Calculated properties

HSE06 run on ordered Sn0.875Ge0.125O2 [Immm] finished: computed band gap E_g = 2.8 eV